DFT results

[r2SCAN+rVV10] zinc-blende ZnTe(110) on top of cubic Y2Ti2O7(110): work of interfacial separation = 0.386 J/m2, shortest interatomic distance across the interface = 2.00 angstrom, interface dipole (ID) = 1.40 eV
[r2SCAN+rVV10 with HSE06 band edges] HfO2(011) (Pbca)/tetragonal Sr3SiO5(110): VBO (film − the substrate) = -1.10 eV, CBO (film − the substrate) = -0.702 eV
[r2SCAN+rVV10] Pm-3m HfIr3(111) on Pna21 BeSiN2(100) (remark: this method failed a lab check: work of separation): work of interfacial separation = 3.57 J/m2
[r2SCAN with HSE06 band edges] Al on a CdTe(110) substrate (remark: this method failed a lab check: a barrier's change between two contacts on one III–V crystal; this method failed a lab check: a barrier's change between two nitrides or other such compounds on Si or Ge): n-type Schottky barrier = 0.201 eV, p-type Schottky barrier = 1.04 eV [experiment: Al on CdTe: Schottky barrier for electrons 0.76 eV (n-type), Schottky barrier for holes 0.68 eV (interface Fermi level relative to valence band maximum)]
[r2SCAN+rVV10 with HSE06 band edges] monolayer antimonene on Pt(111) (remark: this method failed a lab check: a barrier's change between two contacts, against spectra): n-type Schottky barrier = 0.961 eV, p-type Schottky barrier = 0.509 eV
[r2SCAN+rVV10 with HSE06 band edges] rhombohedral Y2C(0001)/rhombohedral InGaZnO4(11-20) interface (remark: this method failed a lab check: a barrier's change between two metals on one substrate): n-type Schottky barrier = -0.254 eV, p-type Schottky barrier = 3.24 eV
[r2SCAN+rVV10 with HSE06 band edges] tetragonal Ag2BaGeS4(001)/rock-salt KI(100): VBO (film − the substrate) = 1.85 eV, CBO (film − the substrate) = -1.23 eV
[r2SCAN+rVV10 with HSE06 band edges] Sb(0001) on Li-ended LiAlO2(101) (γ-LiAlO2 structure): n-type Schottky barrier = 3.73 eV
[r2SCAN+rVV10] hexagonal Pt2B(10-10) on top of tetragonal AgLaOS(001) (remark: this method failed a lab check: work of separation): work of interfacial separation = 1.89 J/m2
[DFT (r2SCAN)] ZrNiAl (P-62m): crystal density = 6.18 g cm⁻³, E_hull (compound itself excluded from the hull) = -60 meV/atom, cohesion energy = 5.32 eV/atom, density of states at the Fermi energy = 0.35 per eV per atom
[r2SCAN+rVV10] trigonal Pr2O3(0001) on top of tetragonal CuGaSe2(101): work of interfacial separation = 0.735 J/m2, shortest interatomic distance across the interface = 1.92 angstrom, interface dipole (ID) = -0.649 eV
[HSE06 + spin-orbit coupling] Ga0.8125Al0.1875Sb/InAs heterostructure, strained to GaSb (110): CBO (second layer − the first layer) = -1.08 eV, VBO (first layer − the second layer) = 0.531 eV, theoretical band gap E_g of the first layer = 0.802 eV, theoretical band gap E_g of the second layer = 0.253 eV